DFT results

## HfZrS2Te2, P substituting for S (next to 2 Hf and 1 Zr) in a sheet, 1 in 12
PBE results
remark: doubtful: the k-mesh, or the interpolation on it, may be too coarse
vacuum work function: 5.00 eV

## CaF2-type NiSi2(111) surface, 9.3 Å thick film
PBE results
vacuum work function: 4.42 eV
observed: NiSi2 (Fm-3m): work function = 5.03 eV

## hexagonal ScCd3(0001) surface [P6_3/mmc, No. 194], 12.0 Å thick film
WC results
vacuum work function: 3.95 eV

## C14 Mg2Y(10-10) surface [P6_3/mmc, No. 194], 10.4 Å thick film
PBE results
vacuum work function: 3.39 eV

## Co, (10-10) film, about 11 Å thick, with Fe for the outermost Co
PBE results
vacuum work function: 4.54 eV

## TaN, (11-20) slab, approximately 10 Å thick, with V on the outermost Ta sites
PBE results
vacuum work function: 4.05 eV

## orthorhombic WMo2(010) surface [Fmmm, No. 69], 4.4 Å thick film
PBE results
vacuum work function: 4.49 eV

## GaTe, Bi substituting for Te in a sheet, 1 in 18
PBE results
vacuum work function: 5.08 eV

## tetragonal Pt3Te2 [I4/mmm, No. 139], two-dimensional crystal, 1 layer thick
rev-vdW-DF2 results
vacuum work function: 3.43 eV

## orthorhombic SbP [Aem2, No. 39], two-dimensional crystal, 3-layer slab
LDA results
remark: doubtful
vacuum work function: 4.21 eV

## monoclinic Pd2Au3Ag(100) surface [C2/m, No. 12], 6.9 Å thick film
LDA results
vacuum work function: 5.71 eV

## tetragonal CaZrAl2Pb2(100) surface [I4mm, No. 107], 4.3 Å thick film
LDA results
vacuum work function: 3.99 eV

## TiTaGe2Si2 [C2], (100) surface, 4.3 Å film
PBEsol results
vacuum work function: 4.44 eV

## monoclinic HfTaSe4 [P2/m, No. 10], two-dimensional crystal, 1 layer thick
rev-vdW-DF2 results
vacuum work function: 4.99 eV

## monoclinic FeNiB2(010) surface [P2_1/m, No. 11], 4.5 Å thick film
PBEsol results
remark: doubtful
vacuum work function: 5.30 eV

## tetragonal HfSiS(100) surface [P4/nmm, No. 129], 8.8 Å thick film
r²SCAN results
vacuum work function: 4.65 eV

## tetragonal Mn2NiZn(110) surface [P4/mmm, No. 123], 4.1 Å thick film
PBEsol results
vacuum work function: 4.14 eV

## orthorhombic W2MoSi6(001) surface [Immm, No. 71], 9.7 Å thick film
LDA results
vacuum work function: 5.11 eV

## tetragonal LuScP2(110) surface [P4/mmm, No. 123], 8.2 Å thick film
PBEsol results
vacuum work function: 4.12 eV

## hexagonal Ag2O(11-20) surface [P-3m1, No. 164], 7.7 Å thick film
r²SCAN results
vacuum work function: 5.14 eV

## rhombohedral AuBiAsCl [R3m, No. 160], two-dimensional crystal, 4-layer slab
vdW-DF-C09 results
remark: doubtful
vacuum work function: 5.13 eV

## rhombohedral MnCoS2(11-20) surface [R-3m, No. 166], 5.3 Å thick film
PBEsol results
vacuum work function: 4.27 eV

## monoclinic TaTe2(010) surface [C2/m, No. 12], 5.4 Å thick film
PBEsol results
vacuum work function: 5.08 eV

## monoclinic HfTiSi2(010) surface [P2_1/m, No. 11], 7.4 Å thick film
PBE results
vacuum work function: 3.75 eV

## rhombohedral Ba2N(11-20) surface [R-3m, No. 166], 9.8 Å thick film
PBEsol results
vacuum work function: 2.19 eV

## monoclinic WMoSi4(100) surface [C2/m, No. 12], 11.8 Å thick film
PBE results
vacuum work function: 4.49 eV

## TiW2CN2 [P-6m2], (11-20) surface, 4.3 Å film
r²SCAN results
vacuum work function: 4.20 eV

## trigonal SiNb2N3(10-10) surface [P-3m1, No. 164], 5.0 Å thick film
PBE results
vacuum work function: 3.98 eV

## tetragonal CeCu2SiGe(100) surface [I4mm, No. 107], 4.1 Å thick film
PBE results
vacuum work function: 3.87 eV

## orthorhombic CrVP2(010) surface [Imm2, No. 44], 7.9 Å thick film
WC results
remark: doubtful
vacuum work function: 4.80 eV

## orthorhombic LaTiSi2(100) surface [Pmn2_1, No. 31], 9.3 Å thick film
PBEsol results
vacuum work function: 3.24 eV

## orthorhombic TiPdSi2(010) surface [Pmn2_1, No. 31], 11.4 Å thick film
PBE+rVV10L results
vacuum work function: 4.66 eV